Calculated properties

TiMoN2 (P-6m2), at 3 GPa | PBEsol (remark: without LO-TO splitting) | highest Γ-point phonon frequency 621 1/cm
Al5B2P7 (Imm2) | PET-OMat-S+D3(BJ) (machine-learned potential) (remark: without LO-TO splitting) | highest Γ-point phonon frequency 688 1/cm